Calculated properties

At the DFT-PBEsol level, a neutral vacancy on the arsenic sublattice (VAs) in Al₅As₂Sb₃ in I4̄m2 (calculated in a cell of 30 atoms) shows an average outward displacement of the defect's nearest neighbors of -0.352 Å and a maximum atomic displacement in the host lattice of 0.458 Å. At the DFT-PBE level, a neutral F vacancy in rock-salt RbF in Fm-3m (32-atom cell) shows an average outward displacement of the defect's nearest neighbors of 0.094 Å and a maximum atomic displacement in the host lattice of 0.094 Å. At the DFT-PBE level, a neutral W vacancy (site 2 of 3) in W3MoB8 in P3m1 (48-atom cell) shows an average outward displacement of the defect's nearest neighbors of -0.048 Å and a maximum atomic displacement in the host lattice of 0.097 Å. At the DFT-PBEsol level, a neutral Al-on-As antisite in zinc-blende AlAs in F-43m (54-atom cell) shows an average outward displacement of the defect's nearest neighbors of 0.090 Å and a maximum atomic displacement in the host lattice of 0.090 Å. At the DFT-PBE level, a neutral O vacancy (next to 1 Hf and 1 Zr) in Ba2HfZrO6 in P4/mmm (30-atom cell) shows an average outward displacement of the defect's nearest neighbors of 0.032 Å and a maximum atomic displacement in the host lattice of 0.080 Å. According to DFT (LDA), a neutral vacancy on the nitrogen sublattice (VN) (site 3 of 3) in Lu₃In₂N₅ in C2/m (calculated in a cell of 30 atoms) has an average outward displacement of the defect's nearest neighbors of -0.006 Å and a maximum atomic displacement in the host lattice of 0.127 Å. At the DFT-PBEsol level, a neutral Ti-on-Te antisite in Ti5Te4 in I4/m (27-atom cell) shows an average outward displacement of the defect's nearest neighbors of -0.080 Å and a maximum atomic displacement in the host lattice of 0.173 Å. According to DFT-PBEsol, a neutral vacancy on the gold sublattice (VAu) (next to 6 Ag and 6 Au) in Ag₃Au₅ in I4/mmm (calculated in a cell of 32 atoms) has an average outward displacement of the defect's nearest neighbors of -0.041 Å and a maximum atomic displacement in the host lattice of 0.054 Å. At the DFT-PBEsol level, a neutral vacancy on the germanium sublattice (VGe) (next to 4 Si) in SnSi₂Ge₃ in I4̄m2 (calculated in a cell of 54 atoms) shows an average outward displacement of the defect's nearest neighbors of -0.243 Å and a maximum atomic displacement in the host lattice of 0.265 Å. According to DFT-r2SCAN, a neutral Ge-on-Si antisite (site 1 of 2) in Si3GeO8 in C2 (24-atom cell) has an average outward displacement of the defect's nearest neighbors of 0.119 Å and a maximum atomic displacement in the host lattice of 0.156 Å. According to DFT-PBE, a neutral vacancy on the zinc sublattice (VZn) (site 2 of 3) in CdZn₆O₇ in C2/m (calculated in a cell of 42 atoms) has an average outward displacement of the defect's nearest neighbors of 0.180 Å and a maximum atomic displacement in the host lattice of 0.244 Å. At the PBE+D3(BJ) level, a neutral Se-on-Sb antisite (site 3 of 3) in InSb3Se3Te3 in P1 (30-atom cell) shows an average outward displacement of the defect's nearest neighbors of 0.054 Å and a maximum atomic displacement in the host lattice of 0.274 Å.